First-principles data

- SrMgIrO6 (P312), (11-20) surface plane, film thickness 10.4 Å: r²SCAN mean distance to the nearest neighbour 1.888 Å, distance between the film's outermost nuclei 11.35 Å, shortest distance between two atoms 1.479 Å
- CoPtNi3Al3 (P4mm), (110) surface plane, film thickness 8.0 Å: r²SCAN mean distance to the nearest neighbour 2.404 Å, distance between the film's outermost nuclei 6.341 Å, shortest distance between two atoms 2.311 Å